Calculated properties

According to r2SCAN, TaNb5Cd3Ag [Amm2] has an average nearest-neighbor distance around Nb (CN = 8) of 2.869 Å.
At the r2SCAN level, monoclinic TaNbMo10 intermetallic [C2/m] shows an average nearest-neighbor distance around Nb (CN = 8) of 2.757 Å and an average nearest-neighbor distance around Ta (CN = 8) of 2.760 Å.
According to r2SCAN, orthorhombic Ta3W6Nb2Mo intermetallic [Immm] has an average nearest-neighbor distance around Nb (CN = 8) of 2.779 Å.
At the r2SCAN level, triclinic W8NbMo intermetallic [P-1] shows an average nearest-neighbor distance around Nb (CN = 8) of 2.762 Å.